Computed values

We ran MS0 on CdMgS3Zn (space group Cm, No. 8) and found that its volume is 23 Å³/atom.
We ran DFT (r2SCAN) on OSSc (space group Cmce, No. 64) and found that its volume is 14 Å³/atom.
We ran optB88-vdW on MoNb3Ru4 (space group P4/mmm, No. 123) and found that its volume is 16 Å³/atom.
We ran rev-vdW-DF2 on Sc2Se2Te (space group Immm) and found that its volume is 26 Å³/atom.
We ran vdW-DF3-opt2 on Al2As3In2Sb (space group P-4m2, No. 115) (uniaxial strain ∥ [001]: +1.5%) and found that its volume is 27 Å³/atom.
We ran DFT (LDA) on HfI6Ru (space group P-31m, No. 162) (biaxially strained by +0.75% in the (0001) plane) and found that its volume is 34 Å³/atom.
We ran DFT-PBEsol on Al2As2InSb (space group Imm2, No. 44) and found that its volume is 26 Å³/atom.
When MgNa2SnTe4 (space group P2/m, No. 10) is calculated with PET-OMAD-S (machine-learned potential), the volume is 29 Å³/atom.
When S2SbY3 (space group Immm, No. 71) is calculated with HSEsol, the volume is 23 Å³/atom.
We ran MACE-MPA-0 (machine-learned potential) on Cu2SSe2Sn (space group Cmc21, No. 36) and found that its volume is 23 Å³/atom.
We ran PET-OMAD-S (machine-learned potential) on AlGa3N2P2 (space group Cmm2, No. 35) and found that its volume is 15 Å³/atom.
When CsFH (space group C2/m, No. 12) (at p = 3 GPa) is calculated with PET-OMat-S (machine-learned potential), the volume is 20 Å³/atom.
We ran PET-MAD-S 1.6+D3(BJ) (machine-learned potential) on Mg5O7Zn2 (space group I4/mmm, No. 139) (at p = 5 GPa) and found that its volume is 9 Å³/atom.
When Ga2Pd3 (space group I4/mmm, No. 139) is calculated with hybrid DFT (HSE06), the volume is 15 Å³/atom.
When Cr10ReW (space group C2/m, No. 12) is calculated with DFT-PBEsol (remark: doubtful: it relaxed to a cell whose proportions differ from the given one's by over 8%), the volume is 12 Å³/atom.
We ran DFT-PBEsol on CsGd3Na2S6 (space group C2/m, No. 12) and found that its volume is 25 Å³/atom.
When GeSbTe3 (space group P21/m) is calculated with rVV10, the volume is 32 Å³/atom.
When S7Sn4Te (space group Pm, No. 6) is calculated with HSE06+D3(BJ), the volume is 23 Å³/atom.
When NTiZr2 (space group P63/mmc, No. 194) is calculated with MS-PBEl, the volume is 17 Å³/atom.
When Co4Fe3Ge (space group P4/mmm, No. 123) is calculated with DFT-PBEsol, the volume is 11 Å³/atom.
When Hf2S3Te (space group Pm, No. 6) is calculated with r2SCAN+D3(BJ), the volume is 25 Å³/atom.
When HgMg4STe4 (space group R3m) is calculated with DFT (r2SCAN), the volume is 32 Å³/atom.
We ran SevenNet-0 (machine-learned potential) on Mn3Ni6PdPt2 (space group C2/m, No. 12) and found that its volume is 13 Å³/atom.
We ran BEEF-vdW on S3TeZn4 (space group Pmm2, No. 25) (remark: doubtful: it relaxed to a cell whose proportions differ from the given one's by over 8%) and found that its volume is 25 Å³/atom.